Calculations on C6H8CdCl2N2 in P21/m with r2SCAN+rVV10 yield a band gap pressure coefficient of -5.6 meV/GPa, a calculated band-gap deformation potential dE_g/d ln V of 0.09 eV, a calculated logarithmic volume derivative of the minimum direct bandgap of -0.84 eV and a bulk modulus B of 15.7 GPa. Calculations on YMnW₂O₈ in P1̄, #2 with r2SCAN+U yield a band gap pressure coefficient of -17.8 meV/GPa, a calculated band-gap deformation potential dE_g/d ln V of 2.37 eV, a calculated logarithmic volume derivative of the minimum direct bandgap of 2.40 eV, a fractional change in magnetic moment per fractional change in volume of 0.10 and a bulk modulus B of 134 GPa. Calculations on ErBi₂O₄Cl in P4/mmm, #123 with DFT (r2SCAN) (remark: 4f levels left out) yield a band gap pressure coefficient of -19.6 meV/GPa, a calculated band-gap deformation potential dE_g/d ln V of 1.39 eV, a calculated logarithmic volume derivative of the minimum direct bandgap of 2.16 eV and a bulk modulus B of 71.2 GPa. Calculations on CeBr₃ in P6₃/m, #176 with r2SCAN+U yield a band gap pressure coefficient of 11.6 meV/GPa, a calculated band-gap deformation potential dE_g/d ln V of -0.31 eV, a calculated logarithmic volume derivative of the minimum direct bandgap of -0.07 eV, a fractional change in magnetic moment per fractional change in volume of 0.03 and a bulk modulus B of 26.8 GPa. Calculations on C₁₆H₂₆Cl₄N₂O₈Pt in P1̄, #2 with r2SCAN+rVV10 yield a band gap pressure coefficient of -15.4 meV/GPa, a calculated band-gap deformation potential dE_g/d ln V of 0.26 eV, a calculated logarithmic volume derivative of the minimum direct bandgap of 0.26 eV and a bulk modulus B of 17.1 GPa. With r2SCAN+U, we obtain for Ga2V3O8 in C2/c a band gap pressure coefficient of -17.6 meV/GPa, a calculated band-gap deformation potential dE_g/d ln V of 2.97 eV, a calculated logarithmic volume derivative of the minimum direct bandgap of 1.69 eV, a fractional change in magnetic moment per fractional change in volume of 0.31 and a bulk modulus B of 169 GPa. With DFT (r2SCAN), we obtain for Zr(C2O4)(OH)2 in C2/c a band gap pressure coefficient of 13.1 meV/GPa, a calculated band-gap deformation potential dE_g/d ln V of -0.63 eV, a calculated logarithmic volume derivative of the minimum direct bandgap of -0.44 eV and a bulk modulus B of 48.2 GPa. Calculations on CaIn₂SnO₆ in R3, #146 with DFT (r2SCAN) yield a band gap pressure coefficient of 40.0 meV/GPa, a calculated band-gap deformation potential dE_g/d ln V of -6.23 eV, a calculated logarithmic volume derivative of the minimum direct bandgap of -6.16 eV and a bulk modulus B of 156 GPa. Calculations on ScNiAs in F4̄3m, #216 with DFT (r2SCAN) yield a band gap pressure coefficient of 4.5 meV/GPa, a calculated band-gap deformation potential dE_g/d ln V of -0.58 eV, a calculated logarithmic volume derivative of the minimum direct bandgap of -1.90 eV and a bulk modulus B of 127 GPa. Calculations on Lu₃TaO₇ in C222₁, #20 with DFT (r2SCAN) yield a band gap pressure coefficient of -3.7 meV/GPa, a calculated band-gap deformation potential dE_g/d ln V of 0.57 eV and a bulk modulus B of 156 GPa. Calculations on CaCuScSeS2 in Cmcm with DFT (r2SCAN) yield a band gap pressure coefficient of 4.8 meV/GPa, a calculated band-gap deformation potential dE_g/d ln V of -0.28 eV, a calculated logarithmic volume derivative of the minimum direct bandgap of -0.80 eV and a bulk modulus B of 57.9 GPa. With r2SCAN+rVV10, we obtain for PdC₁₀N₂H₁₀Cl₆ in P1̄, #2 a band gap pressure coefficient of -33.9 meV/GPa, a calculated band-gap deformation potential dE_g/d ln V of 0.41 eV, a calculated logarithmic volume derivative of the minimum direct bandgap of 0.02 eV and a bulk modulus B of 12.1 GPa. Calculations on Ca₂OSe in P4/nmm, #129 with DFT (r2SCAN) yield a band gap pressure coefficient of -30.4 meV/GPa, a calculated band-gap deformation potential dE_g/d ln V of 1.95 eV, a calculated logarithmic volume derivative of the minimum direct bandgap of 1.95 eV and a bulk modulus B of 64.2 GPa. Calculations on LaAuO in R-3m with DFT (r2SCAN) yield a band gap pressure coefficient of -35.4 meV/GPa, a calculated band-gap deformation potential dE_g/d ln V of 3.01 eV, a calculated logarithmic volume derivative of the minimum direct bandgap of 0.53 eV and a bulk modulus B of 85.0 GPa. With r2SCAN+rVV10, we obtain for PtC₁₀N₂H₈Cl₂F₂ in P1̄, #2 a band gap pressure coefficient of -37.8 meV/GPa, a calculated band-gap deformation potential dE_g/d ln V of 0.49 eV, a calculated logarithmic volume derivative of the minimum direct bandgap of 0.27 eV and a bulk modulus B of 12.9 GPa. With r2SCAN+U, we obtain for Na₂CoGeO₄ in Pc, #7 a band gap pressure coefficient of 22.3 meV/GPa, a calculated band-gap deformation potential dE_g/d ln V of -1.66 eV, a calculated logarithmic volume derivative of the minimum direct bandgap of -2.11 eV, a fractional change in magnetic moment per fractional change in volume of 0.01 and a bulk modulus B of 74.3 GPa.